- Cu2SrSb2(100) surface [P4/nmm], slab thickness = 6.8 Å: DFT-PBEsol mean NN distance 2.729 Å, geometric slab thickness excluding atomic radii 4.896 Å, minimum nearest-neighbour distance 2.532 Å
- Rh3Te4(001) surface [C2/m], slab thickness = 11.8 Å: DFT-PBEsol mean NN distance 2.580 Å, geometric slab thickness excluding atomic radii 10.94 Å, minimum nearest-neighbour distance 2.550 Å
- Mg3Zn2O5 [I4/mmm], (110) surface, 8.6 Å film: DFT-PBE mean NN distance 2.121 Å, geometric slab thickness excluding atomic radii 6.572 Å, minimum nearest-neighbour distance 2.094 Å
- In3Ga3Se4S2, sheet: DFT-PBEsol mean NN distance 2.467 Å, z_max − z_min of the atomic positions 5.190 Å, lattice parameter along the a axis 3.803 Å, cell parameter along the b axis 19.81 Å, avg. distance from In to its 4 NNs 2.584 Å, avg. distance from Ga to its 4 NNs 2.489 Å
- Al4Ba, film with its surfaces parallel to the (100) planes, thickness ~9 Å, Zn replacing the outermost Al atoms: DFT-PBE mean NN distance 2.819 Å, z_max − z_min of the atomic positions 6.870 Å, nearest-neighbour distance from a substitution site to the rest of the slab 2.623 Å
- InScYN3, film with its surfaces parallel to the (010) planes, approximately 7 Å thick, indexed in the ordered unit cell, with Ga on the outermost Y sites: DFT-PBE mean NN distance 2.214 Å, z_max − z_min of the atomic positions 4.665 Å, nearest-neighbour distance from a substitution site to the rest of the slab 2.106 Å
- Nb5Ti2(110) surface [C2/m], slab thickness = 9.0 Å: DFT-PBE mean NN distance 2.692 Å, geometric slab thickness excluding atomic radii 7.845 Å, minimum nearest-neighbour distance 2.638 Å
- AlCu2ScO4(010) surface [C2/m], slab thickness = 6.1 Å: DFT-PBEsol mean NN distance 1.837 Å, geometric slab thickness excluding atomic radii 4.654 Å, minimum nearest-neighbour distance 1.750 Å
- Mo2WTaSi8(010) surface [Cmm2], slab thickness = 3.9 Å: DFT-PBEsol mean NN distance 2.484 Å, geometric slab thickness excluding atomic radii 2.457 Å, minimum nearest-neighbour distance 2.434 Å
- Na2ClF [P4/mmm], (110) surface, 10.6 Å film: DFT-PBE mean NN distance 2.478 Å, geometric slab thickness excluding atomic radii 8.512 Å, minimum nearest-neighbour distance 2.273 Å
- SnCdCl4 [C2/m], two-dimensional structure, number of layers: 1: rev-vdW-DF2 mean NN distance 2.698 Å, z_max − z_min of the atomic positions 3.058 Å, lattice parameter along the a axis 3.982 Å, cell parameter along the b axis 7.061 Å
- SnO2 [P3121], (0001) surface, 8.3 Å film: DFT-PBEsol mean NN distance 1.957 Å, geometric slab thickness excluding atomic radii 6.128 Å, minimum nearest-neighbour distance 1.923 Å
- orthorhombic MnP [Pnma], (001) surface, 5.9 Å film: DFT-PBE mean NN distance 2.284 Å, geometric slab thickness excluding atomic radii 5.177 Å, minimum nearest-neighbour distance 2.250 Å
- lautite (CuAsS), (010) facet, slab thickness = 7.7 Å: DFT-PBE mean NN distance 2.256 Å, geometric slab thickness excluding atomic radii 6.016 Å, minimum nearest-neighbour distance 2.225 Å
- β-tin Si(110) surface, slab thickness = 21.9 Å: DFT-PBEsol mean NN distance 2.462 Å, geometric slab thickness excluding atomic radii 20.27 Å, minimum nearest-neighbour distance 2.425 Å
- Mn2BaP2, film with its surfaces parallel to the (101) planes, thickness ~11 Å, Sb replacing the outermost P atoms: DFT-PBEsol mean NN distance 2.464 Å, z_max − z_min of the atomic positions 10.65 Å, nearest-neighbour distance from a substitution site to the rest of the slab 2.505 Å
- pyrite-type OsS2(001) surface [Pa-3], slab thickness = 5.6 Å: DFT-r2SCAN mean NN distance 2.261 Å, geometric slab thickness excluding atomic radii 4.080 Å, minimum nearest-neighbour distance 2.258 Å
- anatase-type ZrO2(100) surface [I4_1/amd], slab thickness = 6.0 Å: DFT-PBE mean NN distance 2.005 Å, geometric slab thickness excluding atomic radii 4.749 Å, minimum nearest-neighbour distance 1.946 Å
- Sn4Ni3(001) surface [C2/m], slab thickness = 15.3 Å: DFT-PBE mean NN distance 2.580 Å, geometric slab thickness excluding atomic radii 13.33 Å, minimum nearest-neighbour distance 2.487 Å
- Co5Ge2Si3 [P4/mmm], (101) surface, 10.8 Å film: DFT-PBEsol mean NN distance 2.312 Å, geometric slab thickness excluding atomic radii 11.06 Å, minimum nearest-neighbour distance 2.243 Å
- WTiC(11-20) surface [P3m1], slab thickness = 4.5 Å: DFT-PBEsol mean NN distance 2.034 Å, geometric slab thickness excluding atomic radii 3.003 Å, minimum nearest-neighbour distance 2.009 Å
- Al4Ni(10-11) surface [R-3m], slab thickness = 7.3 Å: DFT-PBE mean NN distance 2.508 Å, geometric slab thickness excluding atomic radii 6.492 Å, minimum nearest-neighbour distance 2.391 Å
- V2CB, film with its surfaces parallel to the (110) planes, around 8 Å thick, {100} surface in the parent cubic setting, substitutional Cr on the outermost V sites: DFT-PBE mean NN distance 2.013 Å, z_max − z_min of the atomic positions 6.535 Å, nearest-neighbour distance from a substitution site to the rest of the slab 1.880 Å
- TiPdSi2 [Pmn21], (010) surface, 11.8 Å film: DFT-PBE mean NN distance 2.516 Å, geometric slab thickness excluding atomic radii 10.15 Å, minimum nearest-neighbour distance 2.432 Å